With strained cells' stresses (r²SCAN+U+rVV10), we obtain for CuTeCl5 in P-1 an input longitudinal modulus for the AMSET calculation of 29 GPa.
Calculations on Ir4 Os1 Pt1 Sb6 Ta3 Y3 in No. 25 with r²SCAN yield a magnetization M of 0.00 μ_B/atom.
With r²SCAN, we obtain for Ge2 Hg3 Rb4 Se12 Zn3 in No. 15 (temperature: 300) a highest principal lattice thermal conductivity (LTC) at 300 K from an r2SCAN phonon BTE calculation of 0.36 W m⁻¹ K⁻¹, a lattice contribution to the thermal conductivity at 300 K (directional average, single isotope per element, r2SCAN + BTE) of 0.31 W m⁻¹ K⁻¹, a four-phonon scattering rate of heat-carrying phonons normalized to their total rate at 300 K (Boltzmann equation, r2SCAN functional) of 26.3 %, a MFP below which phonons contribute 50% of κ_lat at 300 K (r²SCAN, BTE) of 13.1 nm, a lattice thermal conductivity κ_a at 300 K from r2SCAN BTE calculations of 0.36 W m⁻¹ K⁻¹ and a r2SCAN lattice thermal conductivity κ_L in the b direction at 300 K from the phonon Boltzmann equation of 0.31 W m⁻¹ K⁻¹.
With r²SCAN+rVV10, we obtain for As3 Cd3 Hg3 Se12 Sn1 Tl1 in No. 146 a calculated density of 6.06 g/cc and an energy relative to competing phases of 28 meV/atom.
With r²SCAN, we obtain for the Pd6 Y1 Zr1(20-21) surface in No. 194 a γ_surf of 1.81 J/m2.
Calculations on As3 Cs1 Sn3 in No. 62 (temperature: 900, bands: hse06, carriers: electrons, doping: 19) with strained cells' levels (r²SCAN, without spin-orbit coupling) yield a deformation potential constant E_1 for electrons of 2.4 eV.
With r²SCAN, we obtain for Sc6N7 in P-3m1 an incompressibility of 202 GPa.
With r²SCANh, we obtain for rhombohedral BaCeO3 a magnetization M of 0.00 μ_B/atom.
Calculations on Mo1 O9 Sr3 V2 in No. 123 with r²SCAN, for the best-conducting or the mean polarisation yield a first plasmon energy E_p (best-conducting or mean polarisation) of 1.84 eV.
Calculations on the (0001) surface of CsNi2CoO6 in P-31m (no spin) with r²SCAN+U (remark: may be polar) yield a γ_surf of 1.03 J/m2.
With r²SCAN+rVV10, we obtain for Cl2 Mg1 P2 Si2 in No. 166 a calculated density of 2.39 g/cc, an energy relative to competing phases of 7 meV/atom and an atomization energy per atom of 4.07 eV per atom.
With strained cells' stresses (r²SCAN+rVV10), we obtain for As2 Se1 Te2 in No. 166 (temperature: 600, bands: hse06, carriers: holes, doping: 19) an input longitudinal modulus for the AMSET calculation of 67 GPa.
Calculations on NH4In4I5 in P-4 with r²SCAN yield an incompressibility of 12 GPa.
With AMSET (on r²SCAN's bands), we obtain for MgSn2O5 in Cmcm (wavelength: 266, thickness: 1000, diameter: 30, bias: 2, gap: HSE06, bands: semilocal) a μ_e in the photodiode of 170.3 cm²/(V s) and a μ_p in the photodiode of 9.5 cm²/(V s).
With the Bethe-Salpeter equation (on r²SCAN's bands), we obtain for melilite-type Ca2Al2GeO7 (gap: G0W0) a lowest singlet exciton binding energy from the Bethe–Salpeter equation of 0.735 eV, an E(first bright exciton) − E(S_1) of 0.000 meV, an energy difference ΔE between the first non-dark singlet state and the lowest singlet state of 0.000 meV, a first bright exciton's total oscillator strength of 2.38 per nm³, a first bright exciton's oscillator strength in its most strongly absorbed polarisation of 3.6 per nm³ and a ΔE_ST of 147.6 meV.
Calculations on TiNi2Zn in Fm-3m with Meep, on r²SCAN yield an extinction ratio of the wire-grid polariser at a wavelength of 365 nm of 38.4 dB and a transmission of the wire grid at 365 nm of 66 %.